DFT results

Calculations on a Ga atom (with a share of the trapped electrons; neighbours O at 1.84, 1.96 and 1.99 Å; nearest metal Ga at 2.46 Å; 3.64 Å from the defect) at interstitial H (charge -1; as a hydroxyl; nearest metals Zn at 2.6 Å, In at 2.6 Å, In at 2.7 Å, Ga at 3.0 Å and In at 3.4 Å) in amorphous phase of InGaZnO4 (270 K/ps quench) with LAK on r2SCAN geometries (remark: such values missed their lab check; a learned potential made the glass; metals trap two of the electrons, and in HSE06 such forms are almost never as stable as charge +1) yield a ⁷¹Ga quadrupolar coupling constant C_Q of 23.3 MHz and an asymmetry parameter η of the electric field gradient tensor of 0.20.